Q: What does CCSD(T)//PBE0-D3(BJ) give for the gas-phase reaction SiMe3(NEt2) + NH3 → SiMe3(NH2) + HNEt2 (remark: not checked against measurements; the barrier from the reactants' complex may be much higher)?
A: The activation enthalpy at 298 K (one step, from separated reactants) is 140.4 kJ/mol.